Simulation summary

Pd$_5$RhTi$_2$ (Pbam) was studied in r2SCAN, where its occupation n_3d per Ti atom equals 2.7, its mean energy of the filled titanium 3d states measured from the Fermi level equals -2.53 eV, its occupation n_4d per Rh atom equals 8.3, its mean energy of the filled rhodium 4d states measured from the Fermi level equals -2.55 eV, its occupation n_4d per Pd atom equals 9.2 and its mean energy of the filled palladium 4d states measured from the Fermi level equals -3.24 eV.
Within r²SCAN+U, Ca2CrTiO6 (P21/c) is found to have an occupation n_3d per Cr atom of 3.9, a DOS-weighted average of E − E$_{VBM}$ over occupied Cr 3d states of -3.34 eV, an occupation n_3d per Ti atom of 2.0, a DOS-weighted average of E − E$_{VBM}$ over occupied Ti 3d states of -3.81 eV, an occupation n_2p per O atom of 5.1 and a DOS-weighted average of E − E$_{VBM}$ over occupied O 2p states of -2.88 eV.